First-principles data

compound & system & functional & remark & Hf 4f7/2 core-level shift with respect to the substrate line [eV] \\
\hline
hydroxylated monoclinic HfO2(-111), with 2.3 terminal OH and 2.3 bridging OH per nm² & surface Hf atom (bonded to 6 O, and to O of the adsorbate; 1.9 Å below the adsorbate-free surface's top heavy atom; one of 2 alike) beside the adsorbed product of the step Mo(CO)6 → Mo(CO)5* + CO, coverage 0.76 per nm² & HSE06 ΔSCF on r²SCAN+rVV10 geometries & its lab check passed, but had no case like this; the product may have lower forms; less sure for a transition metal in a compound & 0.20 \\